DFT results

## Ti2SiGe (space group P2/m), under +1.5% of biaxial strain in the (001) plane (on the ordered crystal's own axes)
DFT (r2SCAN) results
density of states within about 0.4 eV of the Fermi energy: 0.563 states/eV per atom

## Al$_{3}$N$_{2}$P (space group Imm2, No. 44), neutral lithium interstitial defect, relative to the pure elements, supercell of 30 atoms
DFT (PBE) results
energy of formation: 1.0 eV